Within r2SCAN+rVV10, orthorhombic BiSc₃S₆ (space group Fdd2) (temperature: 300) is found to have a largest eigenvalue of κ_lat (r2SCAN, phonon BTE, T = 300 K) of 2.48 W m⁻¹ K⁻¹, an average lattice thermal conductivity κL at 300 K without isotope scattering (Boltzmann transport equation, r2SCAN) of 2.33 W m⁻¹ K⁻¹, a four-phonon contribution to the total scattering rate of heat-carrying phonons at 300 K (BTE, r2SCAN) of 4.7 %, a Λ50 at 300 K (phonon BTE, r2SCAN) of 77.6 nm, a lattice thermal conductivity κa at 300 K from r2SCAN BTE calculations of 2.48 W m⁻¹ K⁻¹ and a κL along b at 300 K (r2SCAN, phonon BTE) of 2.42 W m⁻¹ K⁻¹.

Rb2Te3 (space group Pnma) was studied in r2SCAN+rVV10, where its largest eigenvalue of κ_lat (r2SCAN, phonon BTE, T = 300 K) equals 0.51 W m⁻¹ K⁻¹.

Within r2SCAN, monoclinic Ag₂ZnGeSeS₃ (space group Cm) is found to have a largest eigenvalue of κ_lat (r2SCAN, phonon BTE, T = 300 K) of 1.09 W m⁻¹ K⁻¹.

Within r2SCAN, perovskite CaSnO₃ is found to have a largest eigenvalue of κ_lat (r2SCAN, phonon BTE, T = 300 K) of 7.02 W m⁻¹ K⁻¹.

Within r2SCAN, chalcopyrite BeSnAs₂ (space group I4̄2d) is found to have a largest eigenvalue of κ_lat (r2SCAN, phonon BTE, T = 300 K) of 26.68 W m⁻¹ K⁻¹.

Within r2SCAN, orthorhombic Sn₇GeO₁₆ (space group Immm) is found to have a largest eigenvalue of κ_lat (r2SCAN, phonon BTE, T = 300 K) of 29.01 W m⁻¹ K⁻¹.

rhombohedral ZnInPS (space group R3m) was studied in r2SCAN, where its largest eigenvalue of κ_lat (r2SCAN, phonon BTE, T = 300 K) equals 15.18 W m⁻¹ K⁻¹.

Within r2SCAN+rVV10, BaCuScTe3 (space group Cmcm) is found to have a largest eigenvalue of κ_lat (r2SCAN, phonon BTE, T = 300 K) of 2.91 W m⁻¹ K⁻¹.

orthorhombic Mg₂CdZnS₄ (space group Pmn2₁) (temperature: 300) was studied in r2SCAN, where its largest eigenvalue of κ_lat (r2SCAN, phonon BTE, T = 300 K) equals 9.73 W m⁻¹ K⁻¹, its average lattice thermal conductivity κL at 300 K without isotope scattering (Boltzmann transport equation, r2SCAN) equals 8.37 W m⁻¹ K⁻¹, its four-phonon contribution to the total scattering rate of heat-carrying phonons at 300 K (BTE, r2SCAN) equals 10.3 %, its Λ50 at 300 K (phonon BTE, r2SCAN) equals 172.1 nm, its lattice thermal conductivity κa at 300 K from r2SCAN BTE calculations equals 9.73 W m⁻¹ K⁻¹ and its κL along b at 300 K (r2SCAN, phonon BTE) equals 6.55 W m⁻¹ K⁻¹.

Within r2SCAN, orthorhombic ZnAl₂GeN₄ (space group Pmn2₁) (temperature: 300) is found to have a largest eigenvalue of κ_lat (r2SCAN, phonon BTE, T = 300 K) of 75.86 W m⁻¹ K⁻¹, an average lattice thermal conductivity κL at 300 K without isotope scattering (Boltzmann transport equation, r2SCAN) of 76.40 W m⁻¹ K⁻¹, a four-phonon contribution to the total scattering rate of heat-carrying phonons at 300 K (BTE, r2SCAN) of 2.6 %, a Λ50 at 300 K (phonon BTE, r2SCAN) of 587.9 nm, a lattice thermal conductivity κa at 300 K from r2SCAN BTE calculations of 75.86 W m⁻¹ K⁻¹ and a κL along b at 300 K (r2SCAN, phonon BTE) of 63.34 W m⁻¹ K⁻¹.

delafossite CuRhO2 (space group R-3m) was studied in r2SCAN, where its largest eigenvalue of κ_lat (r2SCAN, phonon BTE, T = 300 K) equals 77.95 W m⁻¹ K⁻¹.

Within r2SCAN, rhombohedral CaMg₃(CO₃)₄ (space group R3̄) (temperature: 300) is found to have a largest eigenvalue of κ_lat (r2SCAN, phonon BTE, T = 300 K) of 7.34 W m⁻¹ K⁻¹, an average lattice thermal conductivity κL at 300 K without isotope scattering (Boltzmann transport equation, r2SCAN) of 7.01 W m⁻¹ K⁻¹, a four-phonon contribution to the total scattering rate of heat-carrying phonons at 300 K (BTE, r2SCAN) of 12.9 %, a Λ50 at 300 K (phonon BTE, r2SCAN) of 17.3 nm, a lattice thermal conductivity κa at 300 K from r2SCAN BTE calculations of 7.34 W m⁻¹ K⁻¹ and a κL along b at 300 K (r2SCAN, phonon BTE) of 7.34 W m⁻¹ K⁻¹.